Calculated properties

At the r²SCAN+U level, MnO6TeTi (space group P-31c) shows a mean Bader charge on manganese atoms of 1.64 e, a mean Bader charge on titanium atoms of 2.39 e, a mean Bader charge on tellurium atoms of 3.44 e and a mean Bader charge on oxygen atoms of -1.24 e.